DFT results

Within r²SCAN+U, MnWF6 in R-3 is found to have a density of 5.12 g/cm³.

Fe2O3 in Cmce was studied in r²SCAN+U, where its density equals 4.81 g/cm³ and its energy above competing phases equals 87 meV/atom. Experimentally, Fe2O3 (hematite, R-3c) has a density of 5100 kg/m³, or 5.1 g/cm³.

Na2BiAs in P21/c was studied in r²SCAN+rVV10, where its density equals 5.04 g/cm³ and its cohesive energy equals 2.38 eV/atom.

LuZrHgGa2 in Cmmm was studied in DFT-r2SCAN, where its density equals 10.07 g/cm³, its energy above competing phases equals 55 meV/atom, its cohesive energy equals 3.78 eV/atom and its states at Fermi level equals 0.42 per eV per atom.

LiCaN2 in P63/mmc was studied in DFT-PBE, where its density equals 2.69 g/cm³, its energy above competing phases equals 43 meV/atom, its cohesive energy equals 3.97 eV/atom and its states at Fermi level equals 0.29 per eV per atom.

Within DFT-r2SCAN, Ti4CrSi3 in I4/mcm is found to have a density of 4.68 g/cm³, an energy above competing phases of -5 meV/atom, a cohesive energy of 5.25 eV/atom and a states at Fermi level of 0.52 per eV per atom.

Within DFT-PBE, Ti3Pt in Pm-3n is found to have a density of 8.76 g/cm³, a cohesive energy of 6.00 eV/atom and a states at Fermi level of 1.30 per eV per atom.

NiSbO4 in Cmmm was studied in DFT-r2SCAN, where its density equals 6.48 g/cm³, its energy above competing phases equals 82 meV/atom, its cohesive energy equals 4.38 eV/atom and its states at Fermi level equals 0.23 per eV per atom.